Co3Ga4 (R-3m), (0001) surface, 19.2 Å film | GGA-PBEsol | electron work function: 4.76 eV
Sr4CaS5 (I4/mmm), (100)-oriented surface, thickness t = 6.3 Å | r²SCAN | conduction band minimum below the vacuum level: 2.18 eV
Mn2CuGe (P4/mmm), neutral manganese on the germanium site (MnGe), 32-site supercell, all Δμ = 0 relative to the elemental phases | r²SCAN | formation energy: 1.09 eV
K2CdSnS4 (C2), neutral vacant sulfur site (VS) (site 1 of 2), simulation box of 32 atoms | HSE | mean outward displacement of first-shell atoms from the defect site: -0.454 Å | maximum atomic displacement in the host lattice: 0.982 Å
Sr2PbZr3F18 (Immm) | HSE (remark: doubtful: it includes the strain energy of another functional's geometry) | mixing energy relative to SrZrF6 and PbZrF6 in the Fm-3m structure: 0.178 meV atom⁻¹
D022 VPt3 (I4/mmm) | r2SCAN+D3(BJ) | density of states within about 0.4 eV of the Fermi energy: 0.849 states/eV per atom | spin polarization near EF: 35.92 % | maximum local spin moment: 1.317 μ_B [experiment: VPt3 (phase not stated): ordered moment = 1 μB (for V, 1.7 K, atomically ordered)]
Ni2AuCu (I-4m2), neutral Au-on-Ni antisite (site 1 of 2), 32-atom cell | N12 | density of states within about 0.4 eV of the Fermi energy: 1.368 states/eV per atom | spin polarization near EF: -11.94 % | M_tot per cell: 1.873 μ_B | maximum local spin moment: 0.142 μ_B
Cd2HgSSe2 (I-4m2), (100)-oriented surface, thickness t = 6.4 Å | PBEsol+D3 | ionisation energy: 5.51 eV